First-principles data

compound  system  method  remark  result
MoF6 adsorbed on Si-terminated Mo3Si(110) precovered with 14.8 H per nm²  1.35 nm² cell  rev-vdW-DF2  this method missed its lab check on clean surfaces  Ead (negative = bound) -1.85 eV; adsorption energy difference from the bare surface (positive if weaker) 0.12 eV
MoO2I2 adsorbed on the Mo(321) surface precovered with 5.4 × 10^14 I atoms/cm²  1.11 nm² cell  optB88-vdW//rev-vdW-DF2  the same calculation in rev-vdW-DF2 missed its lab check on clean surfaces; the layer rearranges into a higher form than its reference, and a lower one may exist  Ead (negative = bound) -3.80 eV
SiHCl3 on Si-terminated C54 TiSi2(111) with preadsorbed CH3 (8.8 nm⁻²)  1.36 nm² cell  r2SCAN+rVV10//rev-vdW-DF2  the same calculation in rev-vdW-DF2 missed its lab check on clean surfaces; the surface itself rearranges; may include a further rebuilding of the surface  Ead (negative = bound) -0.40 eV
Ru(EtCp)2 adsorbed on Ru(10-15) precovered with 5.9 CO per nm²  1.69 nm² cell  rev-vdW-DF2  this method missed its lab check on clean surfaces; an adsorbate's ring lies on the surface, and has nearly left its metal  Ead (negative = bound) -2.91 eV; adsorption energy difference from the bare surface (positive if weaker) 0.16 eV
Ru(CO)4 adsorbed on Ru/Si-terminated CsCl-type RuSi(110) precovered with 3.1 N(CH3)2 per nm²  0.97 nm² cell  optB88-vdW//rev-vdW-DF2  the same calculation in rev-vdW-DF2 missed its lab check on clean surfaces; the surface itself rearranges  Ead (negative = bound) -3.49 eV
acetylacetone (enol) adsorbed on AlN(0001), with OH on three in four of the top Al atoms and H2O on the rest  coverage 1.00 per nm², intact  HSE06-D3//r2SCAN+rVV10  not checked against measurements; the slab has an unscreened polarization field; the surface is metastable, as it has a lower form  energy of adsorption, negative when adsorption is favorable -0.66 eV
CH3 adsorbed on Al-terminated Al3Ti(110) precovered with 10.0 Cl per nm²  1.4 nm² cell  RPBE//rev-vdW-DF2  the same calculation in rev-vdW-DF2 missed its lab check on clean surfaces; the surface itself rearranges; the layer rearranges into a lower form than its reference; an adsorbed state may be short-lived; may include a further rebuilding of the surface  Ead (negative = bound) -0.54 eV; adsorption energy difference from the bare surface (positive if weaker) 1.07 eV
CH3CH2OH coadsorbed with acac on Rh(111) (acac preadsorbed at 1.9 nm⁻²)  1.57 nm² cell, acac: acetylacetonate  RPBE//rev-vdW-DF2  the same calculation in rev-vdW-DF2 missed its lab check on clean surfaces  Ead (negative = bound) 0.15 eV
OH adsorbate on the clean (110) surface of copper  coverage 0.93 per nm², intact  vdW-DF2  the same calculation in r2SCAN+rVV10 missed its lab check  energy of adsorption, negative when adsorption is favorable -3.10 eV
RuO4 adsorbed on Ge(100)-(2×1), with one Cl on each dimer atom  coverage 0.78 per nm², intact  rev-vdW-DF2//r2SCAN+rVV10  not checked against measurements; at best metastable, as a reacted form is lower in r2SCAN+rVV10; a bond of the surface opens  energy of adsorption, negative when adsorption is favorable -0.62 eV
octafluorocyclobutane adsorbed on bare InP(110)  coverage 0.68 per nm², intact  rev-vdW-DF2//r2SCAN+rVV10  the same calculation in r2SCAN+rVV10 missed its lab check  energy of adsorption, negative when adsorption is favorable -0.31 eV
(CH3)2NNH2 adsorbed on Ir(111) precovered with 2.9 PF3 per nm²  1.03 nm² cell  rev-vdW-DF2  this method missed its lab check on clean surfaces  Ead (negative = bound) -1.98 eV; adsorption energy difference from the bare surface (positive if weaker) -0.13 eV
SiCl4 adsorbed on Si-terminated PtSi(011) (axes b < a < c) precovered with 3.8 CH2CHCH2 per nm²  1.58 nm² cell  RPBE//rev-vdW-DF2  the same calculation in rev-vdW-DF2 missed its lab check on clean surfaces  Ead (negative = bound) 0.34 eV; adsorption energy difference from the bare surface (positive if weaker) 0.10 eV
CH3NC(CH3)NCH2 adsorbate on a Ni/Si-terminated NiSi(010) slab (bulk axes b < a < c)  -  RPBE//rev-vdW-DF2  the same calculation in rev-vdW-DF2 missed its lab check  Ead (negative = bound) -2.40 eV; E_form (ref. CH4(g), NH3(g), H2(g)) 4.38 eV
ZnEt2 adsorbed on chlorinated α-Al2O3(0001), with 5.1 terminal Cl and 5.1 bridging OH per nm²  coverage 0.73 per nm², intact  HSE06-D3//r2SCAN+rVV10  not checked against measurements  energy of adsorption, negative when adsorption is favorable -0.40 eV
ClF3 adsorption on GaN(0001) covered by NH2 on 0.75 and NH3 on 0.25 of the top Ga atoms  coverage 0.95 per nm², intact  rev-vdW-DF2//r2SCAN+rVV10  not checked against measurements; the slab has an unscreened polarization field; at best metastable, as a reacted form is lower in r2SCAN+rVV10  energy of adsorption, negative when adsorption is favorable -0.98 eV
O3 on the α-cristobalite SiO2(101) facet with 4.9 OCH3 moieties per nm²  coverage 0.61 per nm², intact  RPBE-D3//r2SCAN+rVV10  not checked against measurements; at best metastable, as a reacted form is lower in r2SCAN+rVV10  energy of adsorption, negative when adsorption is favorable -0.06 eV
Al(dmap)I2 adsorbed on Al/Cu-terminated η2-CuAl(001) (axes b < c < a)  dmap: 1-dimethylamino-2-propoxide  r2SCAN+rVV10//rev-vdW-DF2  the same calculation in rev-vdW-DF2 missed its lab check; some starts fell apart, so it may be short-lived  Ead (negative = bound) -2.58 eV; energy of formation with respect to Al(s), CH4(g), H2O(g), NH3(g), HI(g) and H2(g) -1.47 eV
adsorbed MoI4 on tetragonal MoSi2(112) (Si termination, 7.3 H/nm² preadsorbed)  1.24 nm² cell  RPBE//rev-vdW-DF2  the same calculation in rev-vdW-DF2 missed its lab check on clean surfaces; the surface itself rearranges; the layer rearranges into a higher form than its reference, and a lower one may exist; it may split as it lands  Ead (negative = bound) 0.04 eV
N2 on amorphous HfO2 (6.7 F per nm²)  coverage 0.84 per nm², intact  RPBE-D3//r2SCAN+rVV10  not checked against measurements; one small patch, and a learned potential made the glass; the surface is metastable, as it has a lower form  energy of adsorption, negative when adsorption is favorable -0.25 eV
CF2 adsorbed on bare tetragonal W2N(001), of the β-Mo2N type  coverage 0.68 per nm², intact  r2SCAN+rVV10  this method missed its lab check; the surface is metastable, as it has a lower form; at best metastable, as a reacted form is lower in r2SCAN+rVV10  energy of adsorption, negative when adsorption is favorable -3.09 eV
Si2H6* on acac-precovered CoSi(100) (mixed Co–Si termination, 2.6 acac ligands/nm²)  1.56 nm² cell, acac: acetylacetonate  rev-vdW-DF2  this method missed its lab check on clean surfaces; the surface itself rearranges; the layer rearranges into a higher form than its reference, and a lower one may exist; it may split as it lands  Ead (negative = bound) -0.60 eV
AlH(CH3)2 adsorbed on Al-terminated θ-CuAl2(001) precovered with 6.8 I per nm²  1.46 nm² cell  r2SCAN+rVV10//rev-vdW-DF2  the same calculation in rev-vdW-DF2 missed its lab check on clean surfaces; the surface itself rearranges; an adsorbed state may be short-lived  Ead (negative = bound) -1.16 eV
atomic N on F/Si(111) with a single F bonded to each top Si atom  coverage 0.87 per nm²  ωB97M-V//r2SCAN+rVV10  not checked against measurements; an idealized termination  energy of adsorption, negative when adsorption is favorable -4.39 eV; adsorption energy referenced to half a gas-phase N2 molecule 0.62 eV
SiMe3(NMe2) adsorbed on bare tetragonal SrTiO3(001), TiO2-ended  coverage 0.83 per nm², intact  ωB97M-V//r2SCAN+rVV10  not checked against measurements; the real surface's reconstruction is left out; at best metastable, as a reacted form is lower in r2SCAN+rVV10  energy of adsorption, negative when adsorption is favorable -1.74 eV
MeOH adsorbed on GaAs(100)-(2×2), ending in As-S pairs  coverage 0.78 per nm², intact  rev-vdW-DF2//r2SCAN+rVV10  not checked against measurements  energy of adsorption, negative when adsorption is favorable -0.51 eV
TiN(111) with a full layer of F in place of the next N layer, with adsorbed BCl3  coverage 1.08 per nm², intact  rev-vdW-DF2  not checked against measurements; an idealized termination  energy of adsorption, negative when adsorption is favorable -0.29 eV
NO adsorbed on Al-terminated D023-ZrAl3(110)  -  r2SCAN+rVV10//rev-vdW-DF2  the same calculation in rev-vdW-DF2 missed its lab check; some starts fell apart, so it may be short-lived  Ead (negative = bound) -3.19 eV; E_form (ref. NH3(g), H2O(g), H2(g)) 1.27 eV
Al(N(CH3)2)3 adsorbed on Al-terminated RuAl(100) precovered with 1.9 chd per nm²  1.61 nm² cell, chd: 1,3-cyclohexadiene  RPBE//rev-vdW-DF2  the same calculation in rev-vdW-DF2 missed its lab check on clean surfaces  Ead (negative = bound) 1.16 eV; adsorption energy difference from the bare surface (positive if weaker) 2.31 eV
BCl3 adsorbed on the clean InAs(110) surface  coverage 0.64 per nm², intact  ωB97M-V//r2SCAN+rVV10  the same calculation in r2SCAN+rVV10 missed its lab check  energy of adsorption, negative when adsorption is favorable -1.15 eV
N2H4 adsorbed on fluorinated rutile SnO2(110), with 4.7 terminal F and 4.7 bridging F per nm²  coverage 0.78 per nm², intact  r2SCAN+rVV10  not checked against measurements; depends on the slab's thickness  energy of adsorption, negative when adsorption is favorable -1.56 eV
SiI4 on Co/Si-terminated CoSi2(110)  -  r2SCAN+rVV10//rev-vdW-DF2  the same calculation in rev-vdW-DF2 missed its lab check  Ead (negative = bound) -1.31 eV; E_form (ref. HI(g), SiH4(g), H2(g)) -4.07 eV